Within DFT-r2SCAN, NaAgCO3 (space group C2/c) is found to have a conduction-band effective mass of 1.80 m0.